Calculated properties

compound & space group & system & method & remark & result \\
\hline
ZrWMo2N4 & P2/m & at a pressure of 1.5 GPa & rSCAN & - & density of states N(E) averaged over approximately E_F ± 0.2 eV 0.446 states/eV per atom \\
Cu3Au-type HfIr3 & - & - & PBE & - & density of states N(E) averaged over approximately E_F ± 0.2 eV 0.714 states/eV per atom; Fermi velocity averaged over the Fermi surface 4.828 10⁵ m/s; Hill-averaged shear modulus G_H 155.8 GPa; aggregate Young's modulus Y (VRH) 394.5 GPa; elastic stiffness constant C11 416.6 GPa; elastic stiffness constant C12 214.0 GPa \\
TiPt2NiSi4 & Pm & +2% biaxial strain in the (010) plane & LDA & - & density of states N(E) averaged over approximately E_F ± 0.2 eV 0.622 states/eV per atom \\
TaOTe & Pmn21 & at a pressure of 5 GPa & r²SCAN & - & density of states N(E) averaged over approximately E_F ± 0.2 eV 0.565 states/eV per atom \\
In2CeAs2 & P-3m1 & - & r²SCAN & doubtful & density of states N(E) averaged over approximately E_F ± 0.2 eV 1.505 states/eV per atom \\
Ag & R-3m & +1.5% [1-100] uniaxial strain & PBEsol & - & density of states N(E) averaged over approximately E_F ± 0.2 eV 0.275 states/eV per atom; Fermi velocity averaged over the Fermi surface 13.19 10⁵ m/s; axial stress under uniaxial loading (tensile positive) 1.607 GPa \\
Sr2RuSnO6 & C2/m & -0.5% [100] uniaxial strain & PBEsol & - & density of states N(E) averaged over approximately E_F ± 0.2 eV 0.487 states/eV per atom; spin polarization P close to the Fermi level -99.17 %; highest spin magnetic moment among all atomic sites 1.371 μB; energy difference ΔE with respect to the unstrained lattice 0.196 meV per atom; axial stress under uniaxial loading (tensile positive) -0.897 GPa \\
NbSe2 & - & sheet, +3% uniaxial strain along a shortest lattice vector & r²SCAN & - & density of states N(E) averaged over approximately E_F ± 0.2 eV 0.674 states/eV per atom; energy difference ΔE with respect to the unstrained lattice 6.746 meV per atom; uniaxial stress (tension positive) 2.185 N/m \\
B2 NiAl & Pm-3m & - & PBEsol & - & density of states N(E) averaged over approximately E_F ± 0.2 eV 0.411 states/eV per atom; Fermi velocity averaged over the Fermi surface 7.405 10⁵ m/s \\
1T-TaS2 & P-3m1 & - & optB88-vdW & - & density of states N(E) averaged over approximately E_F ± 0.2 eV 0.536 states/eV per atom; Fermi velocity averaged over the Fermi surface 4.938 10⁵ m/s \\
W2MoGeSi5 & I4mm & - & RPBE & - & density of states N(E) averaged over approximately E_F ± 0.2 eV 0.099 states/eV per atom \\
In2NP & R3m & - & PBEsol & - & density of states N(E) averaged over approximately E_F ± 0.2 eV 0.131 states/eV per atom \\
ZrV2W3 & Cmmm & with the lattice vectors of TaV2W3 & PBEsol & - & density of states N(E) averaged over approximately E_F ± 0.2 eV 0.918 states/eV per atom \\
TiTaRu4 & F-43m & with the lattice vectors of TiTaNi4 & rSCAN & - & density of states N(E) averaged over approximately E_F ± 0.2 eV 0.953 states/eV per atom \\
BiP3Se2Te4 & Imm2 & - & PBEsol & - & density of states N(E) averaged over approximately E_F ± 0.2 eV 0.506 states/eV per atom \\
TiNiGeSi & Pm & - & PW91 & - & density of states N(E) averaged over approximately E_F ± 0.2 eV 0.597 states/eV per atom \\